DFT results

According to PET-MAD-S 1.6 (machine-learned potential), the LiSrZnF6(11-20) surface [P312] (7.7 Å thin film) has a γ_surf of 0.56 J m⁻².
At the DFT-PBEsol level, the (001) surface of HfTa4C5 [I4/m] (6.7 Å film) shows a γ_surf of 1.82 J m⁻².
According to HISS, the (001) surface of VMo2 [I4/mmm] (13.8 Å film) (remark: doubtful: it includes the strain energy of another functional's geometry) has a γ_surf of 4.30 J m⁻².
According to rMS-RPBEl, the Ag2SnSSe2(010) surface [Cmc2_1] (3.6 Å thin film) (remark: doubtful: it includes the strain energy of another functional's geometry) has a γ_surf of 0.12 J m⁻².
According to r²SCAN+rVV10, the Pt2NiAl4(10-10) surface [R-3m] (3.6 Å thin film) has a γ_surf of 2.03 J m⁻².
At the r²SCAN+D3(BJ)-ATM+SOC level, the K3BAs2(110) surface [C2/c] (6.3 Å thin film) (remark: doubtful: it includes the strain energy of another functional's geometry) shows a γ_surf of 0.32 J m⁻².
According to r²SCAN+rVV10, the Y2AuSi2(100) surface [P4/mbm] (13.6 Å thin film) (remark: doubtful: it includes the strain energy of another functional's geometry) has a γ_surf of 1.52 J m⁻².
According to DFT-PBEsol, the CoCuSnBi(11-20) surface [P3m1] (6.1 Å thin film) has a γ_surf of 1.14 J m⁻².
According to mBEEF, the ZrPdAg(110) surface [I4mm] (9.8 Å thin film) (remark: doubtful: it includes the strain energy of another functional's geometry) has a γ_surf of 1.34 J m⁻².
According to DFT-PBEsol, the HfSn2GeO8(010) surface [Cmmm] (10.0 Å thin film) has a γ_surf of 1.21 J m⁻².
At the PET-MAD-S 1.6 (machine-learned potential) level, the Cs2BiF6(111) surface [Fm-3m] (5.4 Å thin film) shows a γ_surf of 0.12 J m⁻².
According to DFT (LDA), the CaPd2SiP(100) surface [I4mm] (8.2 Å thin film) (remark: doubtful: it includes the strain energy of another functional's geometry) has a γ_surf of 1.33 J m⁻².
At the DFT-HSE06 level, the Hf5Rh4Cu(110) surface [P4/mmm] (4.6 Å thin film) (remark: doubtful: it includes the strain energy of another functional's geometry) shows a γ_surf of 1.57 J m⁻².
According to DFT-HSE06, the MgZrPdCu(110) surface [F-43m] (11.3 Å thin film) (remark: doubtful: it includes the strain energy of another functional's geometry) has a γ_surf of 1.44 J m⁻².
According to MS1, the NbV4Fe5(110) surface [P4/mmm] (4.0 Å thin film) (remark: doubtful: it includes the strain energy of another functional's geometry) has a γ_surf of 2.54 J m⁻².
According to DFT-HSE06, the ScRuCoP2(100) surface [I-4m2] (7.6 Å thin film) (remark: doubtful: it includes the strain energy of another functional's geometry) has a γ_surf of 2.05 J m⁻².
According to DFT-PBEsol, the (101) surface of Ta3Al2 [P4/mbm] (10.8 Å film) has a γ_surf of 2.75 J m⁻².
At the PET-MAD-S 1.6 (machine-learned potential) level, the Sr2Ca(110) surface [I4/mmm] (14.5 Å thin film) shows a γ_surf of 0.42 J m⁻².
At the DFT-HSE06 level, the BeHg2Te3(100) surface [Cmc2_1] (6.5 Å thin film) shows a γ_surf of 0.14 J m⁻².
At the HSE12s+SOC level, the WIr2Al(110) surface [P4/mmm] (8.0 Å thin film) (remark: doubtful: it includes the strain energy of another functional's geometry) shows a γ_surf of 3.21 J m⁻².
At the DFT-PBEsol level, the CaCo2Si2(100) surface [I4/mmm] (5.8 Å thin film) shows a γ_surf of 2.02 J m⁻².
At the DFT-PBEsol level, the perovskite strontium hafnium sulfide(100) surface [Pnma] (10.6 Å thin film) shows a γ_surf of 0.67 J m⁻².
According to DFT-PBEsol, the (10-10) surface of Ti4Ru [R-3m] (8.9 Å film) has a γ_surf of 2.45 J m⁻².
According to DFT-HSE06, the Sr2AgO2Br(11-20) surface [R-3m] (6.0 Å thin film) has a γ_surf of 0.62 J m⁻².